DFT results

| Crystal | Symmetry | Functional | Remark | Formation energy from the elements [eV/atom] |
|---|---|---|---|---|
| MgPbCdSnTe4 | P2/m | revTPSS | doubtful: it includes the strain energy of another functional's geometry | -0.45 |